crystal; space group; case; theory; remark; result
Ag2SbGaTe4; #40; -; PET-MAD-S 1.6 (machine-learned potential); -; "maximum zone-centre vibrational frequency of the computational cell 219.6 cm-1; ΔE relative to the Fmm2 configuration 36.48 meV per atom"
Rb2PdH6; Fm-3m; -; PBEsol0; -; computed bandgap energy 5.18 eV
Sr3Y2MoO9; #164; -; LDA; doubtful: it includes the strain energy of another functional's geometry; E_f -3.33 eV per atom
RbHg4P3; #166; -; HSE06; doubtful: it includes the strain energy of another functional's geometry; E_f 0.03 eV per atom
Ru3Ni2; #166; cell parameters taken from Co3Ni2; PBEsol+DMFT; -; "maximum PM-phase persistent d-shell moment 0.158 Bohr magnetons; maximum instantaneous local moment of a d shell 1.536 Bohr magnetons; quasiparticle mass renormalisation 1.412"
CdZn3O4; #115; -; CHGNet 0.3.0 (machine-learned potential); -; volume 13.5 Å3/atom
Ta4Ru; I4/m; -; HISS+SOC; -; computed bandgap energy 0.00 eV
PtAsS; #198; -; BEEF-vdW; -; E_f -0.37 eV per atom
Ca4Pd3PtZn2; C2; -; r2SCAN; -; ⟨dNN⟩ (Pt site, 10-fold coordination) 2.909 Å
H4Pb2CuO4Br2; P4mm; -; r2SCAN; -; E_f -1.12 eV per atom
SrGa2P2; #194; -; GW (G0W0 from HSE06); -; computed smallest valence-to-conduction band gap at the same k-point 1.455 eV
CoPtPdSi3; #99; under an applied pressure of 5 GPa; r2SCAN; -; volume 12.6 Å3/atom
Pt6Se; R-3m; -; PBEsol; -; E_f 0.14 eV per atom
MnAl2B2; #127; -; PBEsol+SOC; -; "DOS within ~0.2 eV of EF 0.554 states/eV per atom; largest local magnetic moment (spin contribution) 0.770 Bohr magnetons; maximum absolute m_orb over all atomic sites 0.040 Bohr magnetons"
Nb2Ru3; #139; -; MACE-MPA-0 (machine-learned potential); -; lowest q = 0 optical phonon frequency ν_opt (minus sign if imaginary) 65.79 cm-1
SnSi3CGe3; #156; -; PBEsol; -; E_f 0.22 eV per atom